DFT results

compound; space group; case; functional; remark; ΔE_sub [eV]
Sr2CoGe2O7; P-421m; Sb substituting for Co, 1 in 4; r2SCAN; -; 2.0
Ta2W3Mo4; No. 164; hafnium atom occupying a molybdenum lattice site (Hf_Mo) (next to 1 Mo, 3 Ta and 4 W), 1/16 substitution; PBEsol; -; 0.4
ordered Cd0.5Hg0.125Zn0.375Se; No. 156; antimony atom occupying a selenium lattice site (Sb_Se) (site 4 of 8), 1/24 substitution; PBEsol; -; 2.3
NaC4N3; P-1; O substituting for N (site 1 of 3), 1 in 18; HSE06; -; -1.1
Ta7Ir6; R-3m; W substituting for Ta (15-fold site), 1 in 28; PBEsol; -; 0.9
Sn3GeSi2; No. 8; indium atom occupying a tin lattice site (In_Sn) (site 2 of 6), 1/18 substitution; r²SCAN+rVV10+SOC; doubtful: it includes the strain energy of another functional's geometry; 0.2
Mg2Sc3Pd3; No. 193; lutetium atom occupying a scandium lattice site (Lu_Sc), 1/12 substitution; HSE06; -; -0.1
BN; F-43m; Hg substituting for B, 1 in 27; r²SCAN+D3(BJ); doubtful: it includes the strain energy of another functional's geometry; 15.3